We ran transition-state theory on rev-vdW-DF2//r2SCAN+rVV10 on phenol adsorbed on methyl-functionalized amorphous SiO2 (model of SiOCH) with 2.8 Si-CH3/nm² and 1.4 OH/nm² (surface cell area 1.45 nm², p = 10 Pa) (remark: not checked against measurements; one patch of a glass that a learned potential made; the slab may have a lower form) and found that its log10 θ_mol,eq (fractional, non-reactive) at 250 °C is -6.5.